Simulation summary

At the HSE06 hybrid DFT level, TiMgBaSe4 (P4/nbm) shows a theoretical energy band gap of 2.9 eV.
According to PBEsol0, BiGaMg2O6 (R3) ((10-10) in-plane biaxial strain of -4.5%, no out-of-plane cell relaxation) has a theoretical energy band gap of 4.2 eV.
At the PBEsol+D3(BJ) level, ordered AlP0.25As0.75 (R3m) (-1% (0001) biaxial strain) shows a theoretical energy band gap of 1.2 eV.
At the evGW@r2SCAN level, Cd2Cs2SSe2 (C2/m) (+1% (100) biaxial strain) shows a theoretical energy band gap of 3.0 eV.
At the HSE06 hybrid DFT level, HfTi2Au2NiAl3 (Amm2) shows a theoretical energy band gap of 0.0 eV.
At the GW (G₀W₀@PBEsol) level, SrCaZrPbO6 (R3) (-0.8% uniaxial strain along [1-100]) shows a theoretical energy band gap of 3.7 eV.
According to HSE06 hybrid DFT, Ga2IrRuY (I-4m2) has a theoretical energy band gap of 0.0 eV.
According to r2SCAN meta-GGA, vacancy-ordered double perovskite Rb2HfCl6 (Fm-3m) has a theoretical energy band gap of 4.6 eV.
According to HSE06 hybrid DFT, InLa2CaN (P4/mmm) has a theoretical energy band gap of 0.0 eV.
According to r2SCAN meta-GGA, Al3P2As (P3m1) (under an applied pressure of 3 GPa) has a theoretical energy band gap of 1.6 eV.
At the HSE06 hybrid DFT level, AlNi7 (I4/mmm) (+1.5% (100) biaxial strain) shows a theoretical energy band gap of 0.0 eV.
According to r2SCAN meta-GGA, Zr3Pb4O10 (I4/mmm) has a theoretical energy band gap of 2.6 eV.